Within VASP (PBEsol with hybrid band edges), a 4H-SiC sample with 10^18.8 aluminum impurity atoms per cubic centimeter, grown at an anion share of 1 and a temperature of 2200 °C is found to have a log10 of the hole concentration in cm⁻³ of 16.46, an acceptor level above the valence band maximum of 0.354 eV, a log10 of the number of compensating elementary charges per cm³ of 15.35 and a chemical-potential supersaturation of -1.26 eV.